Calculated properties

Task: estimate the PET-OMAD-S+D3(BJ) (machine-learned potential) result for In$_3$GaSe$_3$S (space group P3m1) (-0.8% equibiaxial strain in (0001)).
Answer: energy relative to the unstrained cell 1.024 meV/atom and mean in-plane stress, positive in tension -0.791 GPa

Q: What does GGA-PBE give for a sheet of MgSnS2 (+1% uniaxial strain along a shortest lattice vector)?
A: The electron effective mass is 0.29 electron masses.

Q: What does GGA-PBEsol give for CsSrF3 (space group Pm-3m) (remark: doubtful)?
A: The volume is 21 Å³ per atom.

Q: What does GGA-PBEsol give for Sb$_2$Fe$_2$P$_3$Cl$_3$ (space group Pmm2)?
A: The density of states within about 0.2 eV of the Fermi level is 0.602 states/eV per atom, the spin polarisation near the Fermi level is -33.18 % and the largest spin moment on one atom is 2.795 μB.